First-principles data

Crystal, Symmetry, Case, Method, Remark, Result
CaSr2O3, "P-3m1, #164", "substitutional barium impurity at the strontium site, 1 in 8", PET-OMat-S (machine-learned potential), -, energy of substitution 0.9 eV
Hf2Nb2WC5, R3m, "O substituting for C (next to 3 Hf and 3 W), 1 in 20", GGA-PBEsol, -, "near-Fermi-level density of states (DOS, window half-width ≈ 0.4 eV) 0.299 states/eV per atom"
Ir2PdGa3, P4/mmm, -, PET-OMat-S (machine-learned potential), without LO-TO splitting, ω_max(Γ) 239 cm-1
VYO4, "I41/amd, #141", "substitutional iridium impurity at the vanadium site, 16.7% Ir", mBEEF, -, calculated highest occupied to lowest unoccupied eigenvalue gap 0.976 eV
AgYOSe, "R-3m, #166", "substitutional chlorine impurity at the selenium site, 1 in 8", r2SCAN+rVV10, "doubtful: the moment doesn't fit the electron count, so bands are partly filled on this k-mesh", calculated largest gap near EF 0.539 eV; calculated highest occupied to lowest unoccupied eigenvalue gap 0.000 eV
TiTa4C5, "Immm, #71", -, GGA-PBEsol, -, "near-Fermi-level density of states (DOS, window half-width ≈ 0.2 eV) 0.292 states/eV per atom"
AuAsTe (001) surface, "C2/m, #12", 19.7 Å film, HSE, -, "near-Fermi-level density of states (DOS, window half-width ≈ 0.2 eV) 0.159 states/eV per atom"
AgYLaCa (110) surface, "P4mm, #99", 12.8 Å film, r2SCAN+D3(BJ)-ATM, -, "near-Fermi-level density of states (DOS, window half-width ≈ 0.2 eV) 1.076 states/eV per atom"
ordered GaP0.25As0.5Sb0.25, "I-4, #82", -, r²SCAN, -, electron effective mass m* 0.06 m_e
ordered SnS0.75Se0.5Te0.75, "P3m1, #156", "neutral selenium-site vacancy (site 2 of 2), 36-atom cell, from the pure elements", rVV10, doubtful: a reported test of magnetic order or of stability may not show what is said of it, ΔEf 0.1 eV
Al2NP, "P3m1, #156", "substitutional tin impurity at the phosphorus site (site 2 of 2), 1 in 8", DFT-LDA, doubtful, total spin moment per cell 0.017 μB; largest on-site spin moment 0.001 μB
Ag2AlBS4, C2, -, HSE, -, median of the energy distribution of optical transitions 7.151 eV
Ga3IrHf2, "R-3m, #166", -, optPBE-vdW, -, "near-Fermi-level density of states (DOS, window half-width ≈ 0.4 eV) 0.612 states/eV per atom"
CoFePI, "Pmm2, #25", "2D sheet, 3 layers", r2SCAN+rVV10, -, "near-Fermi-level density of states (DOS, window half-width ≈ 0.2 eV) 0.535 states/eV per atom"
Ni2Fe3Mn (001) surface, "C2/m, #12", 10.4 Å film, r²SCAN, doubtful: it includes the strain energy of another functional's geometry, specific surface energy 1.9 J/m2
Sn6AuPdSb2 (100) surface, "C2, #5", 11.6 Å film, DFT-LDA, doubtful: it includes the strain energy of another functional's geometry, specific surface energy 0.5 J/m2
Zn3Cu2Au4, -, "(001)-cut slab, about 12 Å thick (on the ordered crystal's own axes), with Ag for the outermost Au", GGA-PBEsol, -, "near-Fermi-level density of states (DOS, window half-width ≈ 0.2 eV) 0.282 states/eV per atom"
Cd5Pd4, "I4/mmm, #139", -, r²SCAN, -, ρ 10.40 g cm⁻³; mean nearest-neighbour distance 2.848 Å; a 8.862 Å; unit cell dimension c 4.017 Å; mean bond length at the Cd site for 12-fold coordination 2.931 Å
Ti4InGeC2, P-6m2, -, r2SCAN+rVV10, -, "near-Fermi-level density of states (DOS, window half-width ≈ 0.4 eV) 0.378 states/eV per atom"
AuMgBa2 (11-20) surface, "R3m, #160", 19.0 Å film, GGA-PBEsol, -, calculated bandgap energy 0.0 eV
MgZn2Se2Te, Imm2, "(100) surface, 8.3 Å film", DFT-LDA, -, E_vac − E_CBM 3.8 eV
AuSrP, "P-6m2, #187", "substitutional silver impurity at the gold site, 12.5% Ag", HSE, -, "near-Fermi-level density of states (DOS, window half-width ≈ 0.4 eV) 0.149 states/eV per atom"
Sc4GeCBi, "P21/m, #11", -, GGA-PBEsol, -, "near-Fermi-level density of states (DOS, window half-width ≈ 0.4 eV) 0.600 states/eV per atom"
BaZnTiSe4, -, "(100) film, about 12 Å thick (on the ordered crystal's own axes), with S for the outermost Se", HSE, -, ionization potential (IP) 6.3 eV